First-principles data

Compound, Space group, Method, Remark, Total magnetic moment per atom [Bohr magnetons per atom]
Cu16 Fe1 La7 O32, "C2, #5", HSE06, the magnetic order is undecided, 0.05